Calculated properties

CaGe₄ (space group P3̄m1, trigonal) / r2SCAN meta-GGA / D_calc 4.67 g/cm^3 / E_coh per atom 3.80 eV atom⁻¹ / density of states at the Fermi level 0.071 per eV per atom
Sc₆WN₈ (space group Fm3̄m, cubic) / r2SCAN meta-GGA / D_calc 5.29 g/cm^3 / formation energy with respect to competing phases 38 meV atom⁻¹ / E_coh per atom 6.49 eV atom⁻¹
Ca₂PtTiSi₂O₁₀ (space group Pc, monoclinic) / r2SCAN meta-GGA / magnetic moment per atom 0.00 μB/atom
Hg₃₂Be₆GeTcSe₄₀ (space group P4̄, tetragonal) / r2SCAN+rVV10 / average volume per atom 26.7 A^3/atom
Sr2Hf3Zn7 (space group P-3m1) / r2SCAN+rVV10 (remark: the magnetic order is undecided) / max. atomic moment 0.07 Bohr magnetons / magnetisation μ0M 0.01 T / absolute spin polarisation at the Fermi level 5 %
Ta₄IrC₃ (space group P6₃/mmc, hexagonal) / r2SCAN meta-GGA / theoretical electronic band gap 0.00 eV
Ba6Mo5O20(AsO4) (space group P-1), (001) surface / r2SCAN meta-GGA (remark: on (001), C nearest to Ba, H to O) / dissociative adsorption energy of CH₄ (adjacent fragments) with the functional used in this run -0.54 eV
Ba₂BiAlO₆ (space group R3̄m, rhombohedral) / r2SCAN meta-GGA / D_calc 7.07 g/cm^3 / formation energy with respect to competing phases 56 meV atom⁻¹ / E_coh per atom 5.12 eV atom⁻¹
BaO (space group Cmcm, orthorhombic) / HSE06 hybrid DFT / theoretical direct band gap 4.18 eV; vs observed: BaO (NaCl type, Fm-3m): smallest direct gap = 3.98 eV (single crystal, 2 K, direct gap at X point)
(001)-oriented Sr₂₃SiO₂₄ surface (space group Cm, monoclinic) / r2SCAN meta-GGA / surface energy σ 0.48 J/m2
RbMoReO₇ (space group Cmc2₁, orthorhombic) / r2SCAN+U+rVV10 / average volume per atom 14.8 A^3/atom
Ni13Cu2Ge5 (space group P4/m) / r2SCAN meta-GGA / average volume per atom 11.2 A^3/atom